{"compound": "low-density a-InGaZnO4 (ρ = 4.75 g/cm³)", "system": "O atom (bonded to 1 In and 2 Ga; 3.45 Å from the defect) at an O vacancy (charge +2; the missing O was bonded to 1 In, 1 Ga and 1 Zn; nearest metals In at 2.4 Å, Zn at 2.5 Å, Ga at 3.0 Å, Ga at 3.4 Å and Zn at 3.8 Å)", "method": "r²SCAN", "remark": "not checked against measurements; a learned potential made the glass; includes a lasting rearrangement of the glass; without the cell's charged background, about 0.2 eV higher per unit of positive charge; with the core hole its sign may differ", "initial-state oxygen 1s core-electron binding energy minus its mean value in the film without defects [eV]": 0.57, "O 1s binding energy shift in the initial-state approximation, relative to the same atom without the defect [eV]": 0.47}